Calculations on Tc2TaTi (Fm-3m, no. 225) with the bands' velocities (r2SCAN, with PBEsol's spin-orbit correction) yield a r2SCAN plasma energy including any spin-orbit correction of 6.25 eV.